DFT results

crystal & system & theory & remark & result \\
\hline
Nb(CH$_3$O)$_2$* dissociation to Nb(CH$_3$O)* + CH$_3$O* on NbSi$_2$(10-12)-Si & - & optB88-vdW//rev-vdW-DF2 & this method puts whole depositions too far uphill & reaction energy with each species adsorbed separately -0.29 eV \\
decomposition of adsorbed CHCCHCHCC to adsorbed CCHCHCC and adsorbed CH on the Ru(10-11) surface & - & rev-vdW-DF2 & not checked against measurements & reaction energy with each species adsorbed separately -0.53 eV \\
CH$_2$CHCHCHO(a) → CH$_2$CHCHCO(a) + H(a) on the Rh(111) facet & - & rev-vdW-DF2 & not checked against measurements & reaction energy with each species adsorbed separately -0.32 eV \\
CaMgSi$_2$O$_6$ with an amorphous structure & reaction Si-O + H2O → Si-OH + H-O of one molecule with one Si-O bond, for cleavage of one 1.91 Å bond chosen for its low final-state energy, with attack on Si bound to 5 O and the leaving O bridging 2 Si and 1 Mg at 93° and 138° to the cleaved bond & PBE0-D3(BJ) on r2SCAN+rVV10 geometries & the same calculation in r2SCAN+rVV10 missed its lab check on reaction energies; a learned potential made the glass; other bonds change too; the search is unsure in glasses with a metal & reaction energy ΔE referenced to the isolated molecule and the bare glass, negative if favorable -1.01 eV \\
reaction Mo((CH3)3CN)2Cl* → Mo((CH3)3CN)Cl* + (CH3)3CN* on Mo(110) & - & rev-vdW-DF2 & this method puts whole depositions too far uphill & reaction energy with each species adsorbed separately -1.08 eV \\
bare tungsten(110) & reaction Hf(NMe2)4 → Hf(NMe2)3* + NMe2* (Hf(NMe2)4 = tetrakis(dimethylamido)hafnium) at a full inhibitor layer of methanethiol (bound by MeSH → CH3S* + ½ H2; 8.1 per nm²), less one molecule per cell,, 1.48 nm² supercell & optB88-vdW//r2SCAN+rVV10 & not checked against measurements; the inhibitors move aside, over an unknown barrier; the reference layer relaxed to a lower form & reaction energy with the products still adsorbed, referenced to the separated reactants 2.24 eV \\
OH-terminated amorphous SiO$_2$ (4.1 OH nm⁻²) & reaction O-H* + HfCp2Cl2 → O-Hf(C5H5)Cl2* + CpH (HfCp2Cl2 = dichlorobis(cyclopentadienyl)hafnium) at a full inhibitor layer of acetic acid (bound by AcOH + OH* → C2H3O2* + H2O; 3.4 per nm²), 1.45 nm² supercell & HSE06-D3(BJ)//r2SCAN+rVV10 & not checked against measurements; one patch of a glass that a learned potential made; the slab has a lower form & reaction energy including product desorption, relative to the separated reactants -0.21 eV \\
H-loss step COH* → CO* + H* on the ScSi(010) slab (Sc/Si-terminated, bulk cell edges c < a < b) & - & rev-vdW-DF2 & not checked against measurements; the program warned about an electronic state & reaction energy with each species adsorbed separately -1.42 eV \\
ALD surface step IrF* + H* → Ir* + HF* on the Al/Ir-terminated IrAl(110) slab & - & r2SCAN+rVV10//rev-vdW-DF2 & this method puts whole depositions too far uphill & reaction energy with each species adsorbed separately 1.37 eV \\
the reaction Ni(dmap)2* → Ni(CH3N(CH3)CH2C(CH3)O)(dmap)* + H* on Si-terminated NiSi2(111) & dmap: 1-dimethylamino-2-propoxide & RPBE//rev-vdW-DF2 & this method puts whole depositions too far uphill & reaction energy with each species adsorbed separately -0.99 eV \\
amorphous WO$_3$ with 4.1 OH/nm² (model of the native oxide on W) & reaction HfCp2Me2 → Hf(C5H5)2Me* + Me* (HfCp2Me2 = bis(cyclopentadienyl)dimethylhafnium), 1.46 nm² supercell & rev-vdW-DF2//r2SCAN+rVV10 & not checked against measurements; one patch of a glass that a learned potential made & reaction energy with the products still adsorbed, referenced to the separated reactants -1.41 eV \\
Co(0001) with a terrace Br density of 1.2 per nm² & etch step *CoBr + *Br → CoBr2(g) (the Co is an adatom, and takes Br from the terrace), 0.84 nm² surface cell & r2SCAN+rVV10 & not checked against measurements; the open-shell product is less sure & reaction energy with the separated products as the final state 3.49 eV; reaction energy of the product desorption step 3.47 eV \\
CH$_3$CCH$_2$(a) → CH$_2$CCH$_2$(a) + H(a) on the Cu(111) facet & - & optB88-vdW//rev-vdW-DF2 & not checked against measurements & reaction energy with each species adsorbed separately 0.52 eV \\
the reaction SiHF* → SiF* + H* on Ir(211) & - & optB88-vdW//rev-vdW-DF2 & not checked against measurements & reaction energy with each species adsorbed separately -1.44 eV \\
splitting of chemisorbed HCHO into adsorbed HCO and a hydrogen adatom on Al-terminated Al$_3$Ta(110) & - & r2SCAN+rVV10//rev-vdW-DF2 & not checked against measurements & reaction energy with each species adsorbed separately 0.94 eV \\
SiF$_2$N(CH$_3$)$_2$(a) → SiFN(CH$_3$)$_2$(a) + F(a) on the Si-terminated (112) face of the tetragonal polymorph of MoSi$_2$ & - & RPBE//rev-vdW-DF2 & not checked against measurements; the surface itself rearranges & reaction energy with each species adsorbed separately 0.13 eV \\
the reaction SiClF3* → SiF3* + Cl* on Si-terminated C54-TiSi2(111) & - & r2SCAN+rVV10//rev-vdW-DF2 & not checked against measurements & reaction energy with each species adsorbed separately -0.40 eV \\
CH$_3$NH$_2$* dissociation to CH$_3$NH* + H* over ε-TaN(10-11) with N termination & - & rev-vdW-DF2 & not checked against measurements & reaction energy with each species adsorbed separately -1.13 eV \\
a-SiOCN (11 at.% H, Si$_{40}$O$_{40}$N$_{18}$C$_{10}$H$_{14}$ supercell) & reaction Si-N + H2O → Si-OH + H-N of one molecule with one Si-N bond, attack at Si bearing 2 O and 2 N, one 1.72 Å bond chosen as representative, leaving N attached to 3 Si with its other bonds 122° and 127° from it & PBE0-D3(BJ) on r2SCAN+rVV10 geometries & the same calculation in r2SCAN+rVV10 missed its lab check on reaction energies; the glass is a bond-switching model; the attacked bond doesn't fully break & reaction energy ΔE referenced to the isolated molecule and the bare glass, negative if favorable 1.14 eV \\
amorphous Al2O3 & reaction Al-O + HCl → Al-Cl + H-O of one molecule with one Al-O bond, at one 1.77 Å bond picked for a low transition state, with the attacked Al bonded to 4 O, and the leaving O to 3 Al at angles of 91° and 138° to the bond & PBE0-D3(BJ) on r2SCAN+rVV10 geometries & the same calculation in r2SCAN+rVV10 missed its lab check on reaction energies; a learned potential made the glass; other bonds change too; the search is unsure in glasses with a metal; the molecule falls apart with next to no barrier; the attacked bond doesn't fully break & reaction energy ΔE referenced to the isolated molecule and the bare glass, negative if favorable -0.30 eV \\
reaction Ru(chd)(CO)3* → Ru(chd)(CO)2* + CO* on Ru/Si-terminated CsCl-type RuSi(110) & chd: 1,3-cyclohexadiene & r2SCAN+rVV10//rev-vdW-DF2 & this method puts whole depositions too far uphill & reaction energy with each species adsorbed separately -2.53 eV \\
Si(111), with one H on each top Si atom & etch step (*Si)GeH2(OH) → *Si(OH) + GeH2(g) (GeH2 leaving), 1.15 nm² cell & HSE06-D3(BJ)//r2SCAN+rVV10 with a ωB97M-V cluster correction & r2SCAN+rVV10 missed its lab check on desorption & reaction energy E$_{rxn}$ with the separated products as the final state 1.48 eV \\
hydroxylated monoclinic ZrO2(-111), with 4.5 bridging OH per nm² & reaction O-H* + O-Zr(NEtMe)3* → (O)2Zr(NEtMe)2* + HNEtMe (later ligand exchange; following O-H* + Zr(NEtMe)4 → O-Zr(NEtMe)3* + HNEtMe; the grafted Zr is bonded to two O of the surface), 1.33 nm² cell & r2SCAN+rVV10 & not checked against measurements; other bonds change too & energy change of reaction, final state = separated products 1.48 eV; E$_{des}$ (product) 0.86 eV \\
I loss from SiI$_2$OC(CH$_3$)(CHC(CH$_3$)(O))* to form SiIOC(CH$_3$)(CHC(CH$_3$)(O))* + I* on IrSi(011) (Si-terminated, axis convention b < a < c) & - & rev-vdW-DF2 & not checked against measurements & reaction energy with each species adsorbed separately -0.69 eV \\